Simulation summary

RbNaHgI4 in #11
functional: r2SCAN+rVV10
main component V_zz of the EFG tensor at Rb: -2.02 ×10²¹ V/m²
rubidium electric field gradient (EFG) asymmetry parameter: 0.23
absolute value of eQV_zz/h at the rubidium nucleus: 6.51 MHz
highest NQR transition frequency for Rb: 3.29 MHz
main component V_zz of the EFG tensor at Na: -0.64 ×10²¹ V/m²
sodium electric field gradient (EFG) asymmetry parameter: 0.24

Na4Pd3IrO8 in #12, Mössbauer signal from 193Ir nuclei
functional: r2SCAN
Ir Mössbauer shift δ (w.r.t. Ir metal): -0.71 mm/s

InGaSn6 in #123
functional: r2SCAN
imaginary part of the dielectric constant due to interband transitions at 3 eV: 7.3
imaginary part of the dielectric constant due to interband transitions at 5 eV: 1.3

V2WP3 in #26
functional: r2SCAN
Drude plasma frequency: 2.03 eV
Fermi-surface rms average of v_F: 2.25 ×10⁵ m/s
ρλ: 29.2 ×10⁻¹⁶ Ω m²
ħω_p,min: 1.49 eV
largest intraband plasma frequency: 2.29 eV
product of resistivity and electron mean free path along the most favourable axis: 22.5 ×10⁻¹⁶ Ω m²

CaCu3Mn2Ru2O12 in #12
functional: r2SCAN+U
Bader partial charge averaged over Ca sites: 1.62 e
Bader partial charge averaged over Cu sites: 1.22 e
Bader partial charge averaged over Mn sites: 1.90 e
Bader partial charge averaged over Ru sites: 2.02 e
Bader partial charge averaged over O sites: -1.09 e

BaZn2Ga2 in I4/mmm
functional: r2SCAN
L* value: 78
CIELAB a*: -4
CIELAB yellow-blue coordinate b*: -2
CIELAB chroma: 4

Ni6AlSb in #123
functional: HSE06
magnitude of the largest Ni magnetic moment within atomic spheres: 0.84 μ_B

Fe2NbGe in #225
functional: r2SCAN
per-atom electron population of the occupied Fe(3d) states: 6.9
normalized first moment of the occupied Fe 3d projected density of states about E_F: -2.25 eV
per-atom electron population of the occupied Nb(4d) states: 4.4
normalized first moment of the occupied Nb 4d projected density of states about E_F: -3.25 eV
per-atom electron population of the occupied Ge(4s) states: 1.3
normalized first moment of the occupied Ge 4s projected density of states about E_F: -10.39 eV

Mg6Ni in #2
functional: r2SCAN
Bader partial charge averaged over Mg sites: 0.85 e
Bader partial charge averaged over Ni sites: -5.11 e

MnFeGa in #107
functional: r2SCAN
magnetic moment: 2.00 Bohr magnetons per atom

Rb5CuSb2 in #166
functional: r2SCAN+rVV10
electron DOS mass m_de: 0.22 mₑ
CB effective density of states at 300 K: 2.5e+18 cm^-3
energy distance from the lowest conduction band to the next: 1.23 eV
m_h: 1.9 mₑ
m_h* (DOS): 5.1 mₑ
effective density of states in the valence band at 300 K: 2.9e+20 cm^-3

Ta5Ru6Pd in Immm
functional: r2SCAN
unscreened intraband plasma energy: 2.48 eV
minimum unscreened ħω_p over polarizations: 2.10 eV
lowest-energy plasmon: 16.36 eV
solar energy absorption of an opaque layer: 43 %
visible transmittance T_vis at a film thickness of 10 nm: 12 %
width of the hyperbolic region: 0.00 eV

Sc4C2Bi in #166
functional: r2SCAN
theoretical band gap: 0.00 eV

Ag2AuSnSe4 in #121
functional: r2SCAN+rVV10
per-atom electron population of the occupied Ag(4d) states: 9.8
normalized first moment of the occupied Ag 4d projected density of states about E_F: -3.67 eV
per-atom electron population of the occupied Au(5d) states: 9.6
normalized first moment of the occupied Au 5d projected density of states about E_F: -3.48 eV
per-atom electron population of the occupied Sn(5s) states: 1.3
normalized first moment of the occupied Sn 5s projected density of states about E_F: -8.13 eV

Y2Ta4Al3C3 in #15
functional: r2SCAN
Fermi-level density of states: 0.43 per eV per atom

C7H6O2S5 in #4
functional: r2SCAN+rVV10
conduction-band effective mass: 7.40 mₑ

Ti2I5Br in #38
functional: r2SCAN+U+rVV10
electron DOS mass m_de: 3.3 mₑ
CB effective density of states at 300 K: 1.5e+20 cm^-3
ΔE to next CB (same spin): 0.01 eV
m_h: 4.1 mₑ
m_h* (DOS): 4.7 mₑ
effective density of states in the valence band at 300 K: 2.6e+20 cm^-3

Ho3Rh3Ga8 in Immm
functional: r2SCAN
L* value: 77
CIELAB a*: 2
CIELAB yellow-blue coordinate b*: 1
CIELAB chroma: 2

CaRhAl4Si2 in P4/mmm
functional: r2SCAN
450 nm reflectance: 51 %
550 nm reflectance: 51 %
633 nm reflectance: 51 %
650 nm reflectance: 51 %

AgMgNiF6 in #15
functional: r2SCAN+U
effective density of states in the valence band at 300 K: 1.5e+20 cm^-3
ΔE to next VB (same spin): 0.07 eV
depth of the opposite-spin valence-band top below the VBM: 0.36 eV

Mg6VO8 in Fm-3m
functional: r2SCAN+U
main component V_zz of the EFG tensor at Mg: 0.54 ×10²¹ V/m²
magnesium electric field gradient (EFG) asymmetry parameter: 0.33
absolute value of eQV_zz/h at the magnesium nucleus: 2.58 MHz
highest NQR transition frequency for Mg: 0.757 MHz
main component V_zz of the EFG tensor at V: 10.5 ×10²¹ V/m²
vanadium electric field gradient (EFG) asymmetry parameter: 0.19

BaZnSi in #47
functional: r2SCAN
real part of the relative permittivity at 633 nm: 3.5
imaginary permittivity ε″ at 633 nm: 9.1

ZnIn2GaSn2 in #72
functional: r2SCAN
Zn–Sn nearest-neighbor distance: 2.83 Å
Ga–Sn nearest-neighbor distance: 2.93 Å
In–Sn nearest-neighbor distance: 3.15 Å

Tl2YNpSe4 in P2/m
functional: r2SCAN+rVV10
ΔE_hull: 3 meV per atom
cohesive energy: 4.58 eV per atom
mass per unit volume: 7.44 g cm⁻³
DFT+SOC formation energy: -1.423 eV per atom

Na2AgTiF8 in #65
functional: r2SCAN shifted to the HSE06 gap
long-wavelength refractive index: 1.57
ε_∞: 2.46
refractive index at 589 nm: 1.62
birefringence Δn at long wavelengths: 0.189
birefringence Δn at 589 nm: 0.254
Abbe number V_d: 9.0

C32H26CoF6N4O6 in #2
functional: r2SCAN+rVV10
effective density of states in the valence band at 300 K: 3e+20 cm^-3
ΔE to next VB (same spin): 0.08 eV
depth of the opposite-spin valence-band top below the VBM: 0.58 eV

Hf2Co3Ni in #166
functional: r2SCAN
imaginary part of the dielectric constant due to interband transitions at 3 eV: 17
imaginary part of the dielectric constant due to interband transitions at 5 eV: 7.2

CaMn2HfO6 in R3
functional: r2SCAN+U
hole eff. mass (ab plane): 0.96 mₑ
m_h* (∥ c): 1.0 mₑ

CsKTl2Br4 in #10
functional: HSE06
theoretical band gap: 3.78 eV

ScTi2Mo in P4/mmm
functional: r2SCAN
imaginary part of the dielectric constant due to interband transitions at 3 eV: 17
imaginary part of the dielectric constant due to interband transitions at 5 eV: 7.8

Ca3Ti2O7 in Pbcn
functional: r2SCAN
Ti–O nearest-neighbor distance: 1.89 Å
Ca–O nearest-neighbor distance: 2.28 Å

K7BaY2B15O30 in #155
functional: r2SCAN
band gap pressure coefficient: 35.5 meV/GPa
theoretical ∂E_g/∂(ln V): -1.95 eV
theoretical rate of change of the minimum vertical gap with the natural logarithm of volume: -1.82 eV
incompressibility K: 54.8 GPa